CuAu-ordered InGaP2 by GFN1-xTB (tight binding) -> cell volume per atom 24.1 Å^3/atom
InBN2 (space group R3m) by PBEsol -> CBM effective mass 0.17 m_e
cubic BaTiO3 (space group Pm-3m) by PBEsol+U (remark: doubtful) -> directionally averaged hole effective mass (harmonic mean) 1.054 m_e
cubic CsO4Cl by PBE -> low-frequency dielectric constant 5.6
Zr2TiGeO8 (space group Cm) by LDA -> computed band-gap energy 3.12 eV
Ni3TeP3Cl3 (space group R3), -1.6% uniaxial strain parallel to [0001] by LDA -> electronic DOS in a window of about ±0.2 eV centered on the Fermi energy 0.604 states/eV per atom, elastic strain energy 0.400 meV atom⁻¹, uniaxial stress (tension positive) -0.459 GPa
Co3PtSi8 (space group Cmmm) by SevenNet-l3i5 (machine-learned potential) (remark: without LO-TO splitting) -> highest-frequency Γ mode without LO–TO splitting 373 cm-1
ZrPtSi (space group F-43m) by PBEsol -> low-frequency dielectric constant 20.1